Simulation summary

At the r2SCAN level, Cu15GeZn4 in P4/mmm shows a DOS(E_F) of 0.29 per eV per atom.

At the r2SCAN level, Ba3Au4 in R-3 shows a DOS(E_F) of 0.62 per eV per atom.

At the r2SCAN level, In2PtRh3Y2 in P3m1 shows a DOS(E_F) of 0.52 per eV per atom.

According to r2SCAN, Ni4Pt4Cu5 in I4/m has a DOS(E_F) of 0.73 per eV per atom.

At the r2SCAN level, Ni4Al11 in P-1 shows a DOS(E_F) of 0.30 per eV per atom.

According to r2SCAN, AlBaSi in P6_3/mmc has a DOS(E_F) of 0.46 per eV per atom.

At the r2SCAN+U level, Sr3Mn2AlO9 in P-3m1 shows a DOS(E_F) of 0.29 per eV per atom.

At the r2SCAN level, GaRu4ScZr2 in R-3m shows a DOS(E_F) of 0.48 per eV per atom.